Calculated properties

formula	symmetry	case	theory	result	experiment
ZnWO4	P2/c	on the r2SCAN structure	LC-ωPBE	computed least direct gap 9.81 eV	-
cubic Ag$_3$Ba$_4$Ge$_{20}$	Pm-3n, no. 223	-	LDA	formation energy -0.31 eV per atom	-
defect stannite In$_2$HgTe$_4$	-	geometry: r2SCAN-rVV10	r²SCAN	electronic permittivity 9.85	electronic permittivity = 8.53 (defect stannite, single crystal, along c, 300 K, infrared reflectivity)
CaFe4Sb12	Im-3	-	B3LYP	volume 24.8 Å³ per atom	-